When As at the O position in delafossite ScCuO2 [R-3m, rhombohedral] (with 12.5% arsenic) is calculated with PBEsol, the mean distance from the doped site to its nearest neighbour is 2.282 Å and the change in volume per atom is 2.196 %.

When Cl at the Se position (3-fold site) in γ-Sr2GeSe4 (1-in-16 replacement) is calculated with HSE06 (remark: doubtful: a label or description may not fit the structure that was computed), the mean distance from the doped site to its nearest neighbour is 2.868 Å.

We ran PBEsol on Cl at the F position in CsIF6 [R-3, rhombohedral] (1-in-18 replacement) and found that its mean distance from the doped site to its nearest neighbour is 2.671 Å and its change in volume per atom is 4.311 %.

We ran r2SCAN on S substituting for O in Ba2SrSeO6 [Fm-3m] (1 in 24) and found that its mean distance from the doped site to its nearest neighbour is 2.192 Å and its change in volume per atom is 3.715 %.

When Cl at the F position (site 2 of 5) in Ag3HfF7 [Cm, monoclinic] (with 14.3% chlorine) is calculated with PBEsol, the mean distance from the doped site to its nearest neighbour is 2.362 Å and the change in volume per atom is 34.23 %.

When S at the Br position (next to 1 Li) in LiSnBr3 [P-1, triclinic] (1-in-18 replacement) is calculated with r2SCAN (remark: doubtful: a label or description may not fit the structure that was computed), the mean distance from the doped site to its nearest neighbour is 2.447 Å.

We ran r2SCAN on Zn at the N position in AgBC4N4 [P-43m, cubic] (1-in-16 replacement) and found that its mean distance from the doped site to its nearest neighbour is 1.885 Å and its change in volume per atom is -0.118 %.

When S substituting for Cl in Cs2TiF4Cl2 [C2/m] (1 in 8) is calculated with PBEsol, the mean distance from the doped site to its nearest neighbour is 2.419 Å.

When S at the N position (next to 1 B) in GaB3N3P [P3m1, trigonal] (with 16.7% sulfur) is calculated with r2SCAN, the mean distance from the doped site to its nearest neighbour is 1.808 Å and the change in volume per atom is 11.15 %.